r²SCAN molecular dynamics predicts that the recoil ejection of Hf from the surface of reconstructed bare monoclinic HfO2(001) with O then replaced by S at 2.8 per nm² (kick along the outward normal to the Hf atom, which has 4 Hf-O and 2 Hf-S bonds to the surface and lies 1.16 Å below the highest atom, 1.06 nm² cell at 0 K, one trajectory after a recoil of 16.98 eV, the departing fragment being the kicked atoms with any ligands that hung on them, less any that have broken away) has a sum of the atomic-sphere magnetic moments of the departing fragment at 117.97 fs of 0.00 μB, a sum of the atomic-sphere magnetic moments of the departing fragment at 154.83 fs of 0.00 μB, a sum of the atomic-sphere magnetic moments of the departing fragment at 209.59 fs of 0.00 μB, a sum of the atomic-sphere magnetic moments of the departing fragment at 270.78 fs of 0.00 μB and a sum of the atomic-sphere magnetic moments of the departing fragment at 321.13 fs of 0.00 μB.